Computed values

compound	theory	remark	ΔH_r(T = 298 K) [kJ/mol]
gas-phase reaction BH3 → BH + H2	r2SCAN+rVV10//PBE0-D3(BJ)	not checked against measurements	368.2
gas-phase reaction NCCHO → HCO + CN	r2SCAN-D4//PBE0-D3(BJ)	not checked against measurements	425.3